Simulation summary

HSE06 predicts that Y2HgAl intermetallic in P4/mmm, No. 123 (same cell size and shape as Y2ZnAl) has a density of electronic states g(E) within roughly 0.2 eV on either side of the Fermi level of 0.311 states/eV per atom and a mean carrier speed at the Fermi energy of 5.919 10⁵ m/s.

MS1 predicts that In2Ge3S3Te3 in R3m, No. 160 has a density of electronic states g(E) within roughly 0.4 eV on either side of the Fermi level of 0.216 states/eV per atom.